Calculated properties

At the r2SCAN level, Y2In5Ga in Pbam shows an EFG V_zz (Y) of 0.79 ×10²¹ V/m², a η of the EFG at Y of 0.14, an EFG V_zz (Ga) of 8.24 ×10²¹ V/m², a η of the EFG at Ga of 0.07, an unsigned quadrupole coupling constant (QCC) of Ga of 34.1 MHz and a highest NQR transition frequency for Ga of 17.0 MHz. According to r2SCAN, Ba2Al3Ge in Pmm2 has a nearest-neighbour Al–Ge distance of 2.55 Å, a nearest-neighbour Al–Al distance of 2.58 Å, a nearest-neighbour Ba–Al distance of 3.63 Å and a nearest-neighbour Ba–Ge distance of 3.65 Å. At the r2SCAN level, DyNiAl2 in Cmcm shows a density of states at the Fermi level of 0.39 per eV per atom. According to r²SCAN+rVV10, monoclinic Cr2PtO8 in C2/m has an electron band mass of 1.20 mₑ. According to r2SCAN, reidite (ZrSiO4) has an EFG V_zz (Zr) of 1.01 ×10²¹ V/m², a η of the EFG at Zr of 0.00, an unsigned quadrupole coupling constant (QCC) of Zr of 4.30 MHz, a highest NQR transition frequency for Zr of 1.29 MHz, an EFG V_zz (Si) of 3.21 ×10²¹ V/m² and a η of the EFG at Si of 0.00. According to r²SCAN+U, triclinic Fe2Ti3WP6O24 in P1 has an energy above the ground-state hull of 22 meV atom⁻¹ and a mass density of 3.73 g/cm3. According to r2SCAN, orthorhombic GaS in Pnnm has a VB1–VB2 splitting of 0.28 eV. At the HSE06 level, monoclinic C8H8Br4 in P21/c shows a calculated band gap of 4.41 eV. At the r²SCAN+rVV10 level, Cs4BrCl3 in Cmmm shows an electron band mass of 0.41 mₑ. At the r2SCAN level, cubic BiInCu in F-43m shows a nearest-neighbour Cu–Bi distance of 2.85 Å and a nearest-neighbour Cu–In distance of 2.85 Å. According to r2SCAN, orthorhombic ZnAu3 in Cmce has an average QTAIM atomic volume of Au of 18.4 Å³ and an average QTAIM atomic volume of Zn of 11.2 Å³. At the r2SCAN level, rhombohedral Mn2Pu in R-3m shows an average QTAIM atomic volume of Pu of 22.1 Å³ and an average QTAIM atomic volume of Mn of 16.1 Å³.